Simulation summary

## hexagonal tantalum disilicide (TaSi2) in P6_222, anti-site disordering, S_LRO = 0.90, versus 1 for the ordered crystal and 0 for random site occupancy
r2SCAN on PBEsol geometries results
density of states at the Fermi level: 0.33 states/(eV atom)
energy above the perfect crystal: 0.132 eV/atom

## Al in Fm-3m, free-standing 1.28 nm diameter [110] nanowire, 23 atoms per repeat
RPBE on rescaled r2SCAN geometries results
density of states at the Fermi level: 0.543 states/(eV atom)

## cubic hafnium nitride (HfN) in Fm-3m, Cl randomly substituted for N, 12% of N sites, equivalent to 5.8 per 100 total lattice sites
GGA-PBEsol results
density of states at the Fermi level: 0.33 states/(eV atom)

## orthorhombic titanium disilicide (TiSi2) in Fddd, free-standing (001) nanofilm (thickness 1.07 nm), a < b < c setting, 5 atomic planes
r²SCAN results
remark: magnetic here, unlike the bulk, perhaps spuriously; functionals differ widely on its moments
density of states at the Fermi level: 0.389 states/(eV atom)

## cubic cobalt disilicide (CoSi2) in Fm-3m, random distribution of cobalt vacancies, 36% of Co sites, equivalent to 12.1 per 100 total lattice sites
GGA-PBEsol results
density of states at the Fermi level: 0.28 states/(eV atom)

## cubic iridium (Ir) in Fm-3m, free-standing (100) nanofilm (thickness 1.16 nm), 6 layers of atoms, upper face decorated with ordered hydrogen adatoms at an areal density of 6.7 nm⁻²
r²SCAN results
density of states at the Fermi level (per atom of the conductor): 0.942 states/(eV atom)

## cubic nickel disilicide (NiSi2) in Fm-3m, Ni randomly substituted for Si, 18% of Si sites, equivalent to 12.1 per 100 total lattice sites
r2SCAN on PBEsol geometries results
density of states at the Fermi level: 0.38 states/(eV atom)

## cubic molybdenum (Mo) in Im-3m, free-standing (111) nanofilm (thickness 0.73 nm), number of atomic layers N = 8
r²SCAN results
density of states at the Fermi level: 0.950 states/(eV atom)

## hexagonal molybdenum phosphide (MoP) in P-6m2, free-standing (11-20) nanofilm (thickness 0.65 nm), number of atomic layers N = 4
PBEsol on rescaled r2SCAN geometries results
density of states at the Fermi level: 0.712 states/(eV atom)

## orthorhombic HfAl in Cmcm, anti-site disordering, S_LRO = 0.00, versus 1 for the ordered crystal and 0 for random site occupancy
LDA on PBEsol geometries results
remark: the lattice partly rebuilt itself on relaxing; a cell changed shape, which a film might not allow
density of states at the Fermi level: 0.68 states/(eV atom)
energy above the perfect crystal: 0.186 eV/atom

## PtAl in P213, antisite disorder, long-range order parameter 0.75, where 1 is ordered and 0 random
GGA-PBEsol results
density of states at the Fermi level: 0.29 states/(eV atom)
energy above the perfect crystal: 0.201 eV/atom

## W in Im-3m, randomly placed interstitial B atoms, 3.0 per 100 lattice sites
LDA on PBEsol geometries results
density of states at the Fermi level: 0.50 states/(eV atom)

## amorphous W65O35, melt-quenched
LDA on PBEsol geometries results
remark: its elements have begun to separate, so it may depend on the cell's size; not fully relaxed; a learned potential made the glass
density of states at the Fermi level: 0.47 states/(eV atom)

## cubic tantalum (Ta) in Im-3m, Al randomly substituted for Ta, 3.0 defects per 100 lattice sites
r2SCAN on PBEsol geometries results
density of states at the Fermi level: 1.1 states/(eV atom)

## cubic tantalum carbide (TaC) in Fm-3m, Ru randomly substituted for Ta, 6% of Ta sites, equivalent to 2.9 per 100 total lattice sites
r2SCAN on PBEsol geometries results
density of states at the Fermi level: 0.28 states/(eV atom)

## orthorhombic Rh2Si in Pnma, random distribution of silicon vacancies, 19% of Si sites, equivalent to 6.2 per 100 total lattice sites
LDA on PBEsol geometries results
remark: the perfect host distorts too
density of states at the Fermi level: 0.74 states/(eV atom)